First-principles data

Compound  Space group  Method  Theoretical density [g/cm3]  Mean NN distance [angstrom]  Unit-cell parameter a [angstrom]  Length of lattice vector c [angstrom]  Average distance between Ti and its 4 nearest neighbours [angstrom]  Average distance between Ge and its 4 nearest neighbours [angstrom]
Ge3O8Ti  No. 156  PBEsol  2.509  1.731  5.679  9.334  1.787  1.728